First-principles data

HgZr (space group P4/mmm, No. 123), (001) slab by r2SCAN+rVV10 → surface energy 1.92 J m-2
Ru$_{11}$Co$_5$ (space group P4/mmm, No. 123), (100) slab by r2SCAN → surface energy 2.74 J m-2
ruthenium tetraboride (RuB$_4$) (space group Pmmn, No. 59), (001) slab by r2SCAN → surface energy 2.35 J m-2
Zn$_{16}$GeSi$_{16}$Sb$_{31}$ (space group C2, No. 5), (40-1) slab by r2SCAN → surface energy 0.70 J m-2
Ag$_3$Ti (space group Pmmn, No. 59), (011) slab by r2SCAN → surface energy 1.27 J m-2
In3AsSe3 (space group Cm), (31-1) surface by r2SCAN+rVV10 → surface energy 0.55 J m-2
Ir$_2$Hf$_3$Y (space group Fd-3m, No. 227), (331) slab by r2SCAN → surface energy 1.63 J m-2
ZrZnCuTe$_3$ (space group C2/m, No. 12), (20-1) slab by r2SCAN → surface energy 0.22 J m-2
CuIrZr$_4$ (space group I422, No. 97), (111) slab by r2SCAN → surface energy 1.94 J m-2
Ga3W(NO2)4(NO3)16 (space group P1), (11-1) surface by r2SCAN+rVV10 (remark: perhaps lowered by a distortion) → surface energy 0.18 J m-2
Nb2Al (space group P42/mnm), (221) surface by r2SCAN → surface energy 2.39 J m-2
HfAl (space group Pnma), (210) surface by r2SCAN → surface energy 1.75 J m-2
Mn$_5$Ge$_3$ (space group P6$_3$/mcm, No. 193), (10-12) slab by r2SCAN → surface energy 1.15 J m-2
InSc$_2$ (space group P6$_3$/mmc, No. 194), (0001) slab by r2SCAN → surface energy 1.33 J m-2
Nb$_3$InO$_9$ (space group P2$_1$/m, No. 11), (010) slab by r2SCAN → surface energy 1.06 J m-2
Be$_3$Ni$_4$Ge (space group P4/mmm, No. 123), (112) slab, no spin by r2SCAN+rVV10 → surface energy 2.02 J m-2
RuGaO$_4$ (space group P2/c, No. 13), (110) slab by r2SCAN → surface energy 1.20 J m-2
Pt$_4$YCaSi$_4$ (space group P4mm, No. 99), (112) slab by r2SCAN → surface energy 1.24 J m-2
GaTa$_4$B (space group P4/nbm, No. 125), (201) slab by r2SCAN → surface energy 2.98 J m-2
Sn$_{15}$GeH$_{64}$ (space group P1, No. 1), (-111) slab by r2SCAN+rVV10 → surface energy 0.08 J m-2
Cu$_4$La$_3$Sb$_4$ (space group Immm, No. 71), (001) slab by r2SCAN → surface energy 0.56 J m-2
pyrochlore V$_2$Lu$_2$O$_7$ (space group Fd-3m, No. 227), (331) slab by r2SCAN+U (remark: may be polar) → surface energy 1.16 J m-2
Hg$_2$I$_3$Br (space group Cm, No. 8), (110) slab by r2SCAN+rVV10 → surface energy 0.15 J m-2
Sc2Pt (space group Pnma), (112) surface by r2SCAN → surface energy 1.44 J m-2
GaTi$_2$O (space group P6$_3$/mmc, No. 194), (20-21) slab by PBEsol → surface energy 1.51 J m-2
MgNi2Sn (space group Fm-3m), (331) surface, no spin by r2SCAN → surface energy 1.27 J m-2
Rb2O2 (space group Immm), (011) surface by r2SCAN → surface energy 0.17 J m-2
ZnMg$_5$O$_6$ (space group C2/m, No. 12), (131) slab by r2SCAN → surface energy 1.05 J m-2
Y$_4$GeN$_3$ (space group P6$_3$/mmc, No. 194), (20-23) slab by r2SCAN → surface energy 1.55 J m-2
Ba5Nb4O15 (space group P-3m1), (0001) surface by r2SCAN+rVV10 → surface energy 0.84 J m-2
Sc$_6$BiLa$_{17}$O$_{36}$ (space group P1, No. 1), (01-1) slab by r2SCAN → surface energy 1.12 J m-2
Sc4V23GaGe24 (space group C2), (001) surface by r2SCAN → surface energy 1.74 J m-2